Calculated properties

## SrCa5SeTe5 (Cm)
HSE06 results
mixing enthalpy with respect to C2/m Sr$_6$SeTe$_5$ and C2/m Ca$_6$SeTe$_5$: 4.832 meV atom⁻¹